First-principles data

| formula | symmetry | functional | remark | net magnetization [μ_B/atom] |
|---|---|---|---|---|
| tetragonal RbRuO2F2 | P4/mmm | r2SCAN+rVV10 | - | 0.00 |
| rhombohedral Sn3As2 | R-3m | DFT-r2SCAN | - | 0.00 |
| monoclinic NaCa3FeO5 | C2/m | r2SCAN+U | the magnetic order is undecided | 0.00 |
| rhombohedral LiBeB3N4 | R3m | r2SCANh | - | 0.00 |
| orthorhombic Mg2RuH4 | Cmcm | DFT-PBE | - | 0.00 |
| monoclinic Na4NiSbO6 | C2 | r2SCAN+U | the magnetic order is undecided | 0.08 |
| monoclinic FeVO4·H2O | C2/c | r2SCAN+U | - | 0.00 |
| orthorhombic GeP2S | Pmn21 | r2SCAN+rVV10 | - | 0.00 |
| monoclinic NaMnTe2 | Pc | DFT-r2SCAN | - | 0.00 |
| trigonal Sr3Co3O8 | P-3 | DFT-r2SCAN | - | 0.50 |
| rhombohedral KAl(CO3)2 | R-3m | r2SCAN+rVV10 | - | 0.00 |
| triclinic PbAu2Cl4 | P-1 | DFT-HSE06 | - | 0.00 |
| LaTaO4 | P2/c | DFT-HSE06 | - | 0.00 |
| monoclinic CsCuBr2 | C2/c | r2SCAN+rVV10 | - | 0.00 |
| monoclinic Bi3SbF12 | Pm | DFT-r2SCAN | - | 0.00 |
| tetragonal LiNi2FeO4 | I4/mmm | r2SCAN+rVV10 | - | 0.00 |